C1 Si4(010) surface (C2/m), 7.0 Å film by DFT (r2SCAN) => surface energy 1.2 J/m²
O4 Ru1 Ta1(100) surface (Cmmm), 12.8 Å film by DFT-PBE (remark: doubtful: it includes the strain energy of another functional's geometry) => surface energy 1.2 J/m²
C3 Hf2 Zr1(010) surface (Immm), 9.3 Å film by DFT-PBEsol => surface energy 1.9 J/m²
Ag1 In1(11-20) surface (P3m1), 6.2 Å film by DFT (LDA) (remark: doubtful: it includes the strain energy of another functional's geometry) => surface energy 0.7 J/m²
S1 Ti1(11-20) surface (P-6m2), 6.4 Å film by DFT-PBEsol => surface energy 1.9 J/m²
GaAl3PAs3 (R3m), (11-20) surface, 6.0 Å film by PET-OMAD-S (machine-learned potential) => surface energy 0.8 J/m²
B20 CoGe(001) surface (P213), 6.9 Å film by PET-OMat-S (machine-learned potential) => surface energy 1.3 J/m²
NiAl (C2/m), (100) surface, 10.7 Å film by DFT-PBEsol => surface energy 2.1 J/m²